Computed values

Q: What does DFT-LDA give for AgBa2O4 in I4/mmm?
A: The density of states within about 0.2 eV of the Fermi level is 0.411 states/eV per atom.